RuCoNi2Al5 in Pmm2, at 8 GPa by DFT-PBEsol (remark: doubtful) → total magnetic moment per atom 0.1 μ_B/atom
TaFeCa₂O₆ in P4/mmm by PET-OMat-S (machine-learned potential) → elastic stiffness constant C11 345.4 GPa, elastic stiffness constant C12 77.80 GPa, elastic stiffness constant C13 80.15 GPa, elastic stiffness constant C33 267.6 GPa, elastic stiffness constant C44 -1157 GPa
MgSiN₂ in P3m1, +1.5% biaxial strain in the (0001) plane by DFT-HSE06 → theoretical band gap 2.6 eV [expt.: unstrained MgSiN2 (Pna21): band gap = 5.6 eV (X-ray emission and absorption)]
LaSc2RuO6 in R3 by HSE06+D3(BJ)-ATM → theoretical band gap 0.0 eV